Calculated properties

Formula & Case & Functional & Remark & Result \\
\hline
pseudomorphic Al0.25Ga0.75N on GaN(0001) & N vacancy (charge +1; 3.5 Å into the Al0.25Ga0.75N from the interface at the Ga face (0001) of GaN; nearest its centre are Ga at 2.0 Å, Ga at 2.0 Å and Ga at 2.0 Å) in a stack & PBEsol on HSE06 geometries & atoms' shifts narrowly missed their lab check; one small model of the interface; the alloy is an ordered stand-in & initial-state Ga 2p binding-energy shift caused by the defect (mean over 3 atoms 2.0 Å from the defect's centre) 0.87 eV; initial-state Al 2p binding-energy shift caused by the defect (one atom 2.1 Å from the defect's centre) 1.09 eV; initial-state N 1s binding-energy shift caused by the defect (mean over 3 atoms 3.1 Å from the defect's centre) 0.50 eV; initial-state N 1s binding-energy shift caused by the defect (mean over 9 atoms 3.2 Å from the defect's centre) 0.45 eV; initial-state Al 2p binding-energy shift caused by the defect (one atom 3.2 Å from the defect's centre) 0.30 eV \\
amorphous HfO2 on amorphous InGa3Zn2O8 & O vacancy with added 2 F (charge 0; 0.2 Å into the amorphous HfO2 from the interface; nearest its centre are F at 1.1 Å, F at 1.3 Å and Hf at 1.9 Å) in a stack & PBEsol on HSE06 geometries & atoms' shifts narrowly missed their lab check; one small model of the interface; includes a wider rearrangement of the stack; a lower structure may be missing & initial-state Ga 2p binding-energy shift caused by the defect (one atom 3.5 Å from the defect's centre) 0.05 eV; initial-state O 1s binding-energy shift caused by the defect (one atom 3.6 Å from the defect's centre, the 3rd highest in value of 3 sorts there) -0.41 eV; initial-state O 1s binding-energy shift caused by the defect (one atom 3.6 Å from the defect's centre, the 2nd highest in value of 3 sorts there) -0.03 eV; initial-state O 1s binding-energy shift caused by the defect (one atom 3.6 Å from the defect's centre, the highest in value of 3 sorts there) 0.03 eV; initial-state O 1s binding-energy shift caused by the defect (one atom 3.8 Å from the defect's centre) -0.13 eV; initial-state Hf 4f binding-energy shift caused by the defect (one atom 3.9 Å from the defect's centre) 0.12 eV \\
Al2SiO5 on GaN(0001) & Ga dangling bond (backed by three N) with added Cl (charge +2; at the interface at the Ga face (0001) of GaN; nearest its centre are Cl at 1.2 Å, Ga at 1.2 Å and O at 2.1 Å) in a stack & PBEsol on HSE06 geometries & atoms' shifts narrowly missed their lab check; one small model of the interface; includes a wider rearrangement of the stack; atoms move off their sites & initial-state Ga 2p binding-energy shift caused by the defect (one atom 4.0 Å from the defect's centre) 0.58 eV; initial-state Ga 2p binding-energy shift caused by the defect (mean over 2 atoms 4.1 Å from the defect's centre) 0.60 eV; initial-state N 1s binding-energy shift caused by the defect (one atom 4.2 Å from the defect's centre) 0.59 eV; initial-state O 1s binding-energy shift caused by the defect (one atom 4.3 Å from the defect's centre) 1.34 eV \\